Sb at the Sn position in hexagonal YRh2Sn (P63/mmc) (1 in 8) was studied in HSE12, where its mean density of states in a window of roughly ±0.4 eV centred on EF equals 0.437 states/eV per atom.